Simulation summary

Interstitial C next to interstitial N in diamond cubic Si [Fd-3m] (charge 0, Cs symmetry, local vibrational mode: the 6th highest of 6, mostly of atoms other than the defect's N and C) was studied in DFT (r2SCAN), where its harmonic wavenumber shift Δν for ¹⁵N-for-¹⁴N substitution at the defect's nitrogen atom equals -0.4 1/cm and its Δω_harm (¹²C→¹³C at defect C) equals -0.5 1/cm.